DFT results

compound  symmetry  system  method  result
Y2NBi  P4/nmm  -  HISS  lowest zone-centre optic mode frequency (negative when imaginary) 52.34 cm⁻¹
K2BaSrI6  C2/m  -  DFT-r2SCAN  E_f -2.03 eV per atom
NaRbTeCl6  P312  -  DFT-PBEsol  single-crystal elastic constant C33 11.76 GPa; single-crystal elastic constant C44 5.92 GPa; Poisson's ratio (Voigt–Reuss–Hill average) 0.342; longitudinal wave velocity of the polycrystalline aggregate 2.545 km/s; transverse sound velocity vt of the polycrystalline aggregate 1.249 km/s; θD from elastic constants 130.2 K
CdLiSeI  R3m  on the lattice of LiHgSeI  mBJ  computed minimum direct band gap 2.492 eV